Calculated properties

r²SCAN+rVV10 with HSE06 band edges predicts that Rh(001)/LaAlO3(10−10) (rhombohedral perovskite structure) has an n-type SBH of 2.21 eV.
r²SCAN+rVV10 predicts that P6/mmm ThIr5(11-21) on Im-3m Li(110) has a work of separation W_sep of 2.89 J m-2, a shortest film–substrate distance of 2.47 angstrom and a contact potential across the interface of 1.58 eV.
r²SCAN+rVV10 gives Ag(111)/B2O3(01−11) (trigonal boria structure) an interfacial separation of 2.66 angstrom.
r²SCAN+rVV10 with HSE06 band edges gives rhombohedral TlSbTe2(0001) grown on trigonal Mg4Ta2O9(0001) a valence band offset (film relative to the substrate) of 3.85 eV.